{"compound": "Zr4CBi4", "space_group": "I4/mmm, tetragonal", "method": "HSE06+D3(BJ)", "calculated band gap [eV]": 0.0}